vdW-DF-cx gives Ca3Be2Cu2As4 [#164] (remark: doubtful: it includes the strain energy of another functional's geometry) an enthalpy of formation of -0.73 eV per atom.
RPA@r2SCAN predicts that Pt5Au [#123] has an enthalpy of formation of 0.01 eV per atom.
PET-OMat-S (machine-learned potential) predicts that Sr2Cu2In [#71] has an enthalpy of formation of -0.21 eV per atom.
DFT (LDA) gives Y4CuAg3Sn2 [#8] (remark: doubtful: it includes the strain energy of another functional's geometry) an enthalpy of formation of -0.51 eV per atom.
DFT-r2SCAN gives Sr4MgTe5 [#166] an enthalpy of formation of -1.81 eV per atom.
DFT-HSE06 predicts that Cu2Co2PtNi [#123] (remark: doubtful) has an enthalpy of formation of -0.12 eV per atom.
PET-MAD-S 1.6 (machine-learned potential) predicts that Pb3Zn2STe4 [Cm] has an enthalpy of formation of -0.44 eV per atom.
DFT (LDA) predicts that Hf3ZrTi2N6 [#187] (remark: doubtful: it includes the strain energy of another functional's geometry) has an enthalpy of formation of -2.31 eV per atom.
optB86b-vdW gives WRu2In [#123] an enthalpy of formation of 0.04 eV per atom.
DFT-PBEsol gives TiIrGe [P63/mmc] an enthalpy of formation of -0.71 eV per atom.
MACE-MPA-0 (machine-learned potential) gives CaNiGa6 [P4/mmm] an enthalpy of formation of -0.37 eV per atom.
rMS-RPBEl predicts that SrPdO3 [#182] has an enthalpy of formation of -1.41 eV per atom.
DFT-r2SCAN predicts that Cd3Sn3BiAs2Sb3 [#8] has an enthalpy of formation of -0.07 eV per atom.
SCAN+rVV10 predicts that RbKF2 [#166] has an enthalpy of formation of -2.95 eV per atom.
DFT-PBEsol gives Sc5GaN6 [#10] an enthalpy of formation of -1.74 eV per atom.
AM05 gives Ca3Cd2 [#71] an enthalpy of formation of -0.24 eV per atom.
DFT-HSE06 gives Cd6HfO8 [Fm-3m] an enthalpy of formation of -1.51 eV per atom.
DFT-PBEsol gives VMoSSe3 [#156] (remark: doubtful: it includes the strain energy of another functional's geometry) an enthalpy of formation of -0.77 eV per atom.
rSCAN gives Cs2AuI [#160] (remark: doubtful: it includes the strain energy of another functional's geometry) an enthalpy of formation of -1.05 eV per atom.
r2SCAN+SOC predicts that AuAgIn3Sn [#25] has an enthalpy of formation of -0.14 eV per atom.
r2SCAN-L gives Y2SbTe [R-3m] an enthalpy of formation of -1.43 eV per atom.
TPSS gives Pb3SnS4 [#38] (remark: doubtful: it includes the strain energy of another functional's geometry) an enthalpy of formation of -0.52 eV per atom.
DFT-r2SCAN gives YIn2AlN4 [#6] an enthalpy of formation of -0.82 eV per atom.
DFT-r2SCAN predicts that AgCuAu2 [#25] has an enthalpy of formation of -0.01 eV per atom.
PET-OMat-S (machine-learned potential) predicts that V2PtC [R3m] has an enthalpy of formation of -0.58 eV per atom.
DFT-PBEsol gives LaMoN3 [#26] (remark: doubtful: it relaxed to a cell whose proportions differ from the given one's by over 8%) an enthalpy of formation of -1.01 eV per atom.
SCAN predicts that KNaIn2I2Br2 [#10] (remark: doubtful: it includes the strain energy of another functional's geometry) has an enthalpy of formation of -1.24 eV per atom.
DFT-r2SCAN gives CaMg2Ga2 [I4/mmm] an enthalpy of formation of -0.36 eV per atom.
DFT-r2SCAN predicts that MgCdHg2Te4 [P3m1] has an enthalpy of formation of -0.50 eV per atom.
DFT-PBEsol gives CuInC4N4 [#215] an enthalpy of formation of 0.46 eV per atom.
MS2 gives RhCu2 [#227] (remark: doubtful: it includes the strain energy of another functional's geometry) an enthalpy of formation of 0.14 eV per atom.
HSE06+D3(BJ) gives Hf3SSe2Te3 [#156] an enthalpy of formation of -1.30 eV per atom.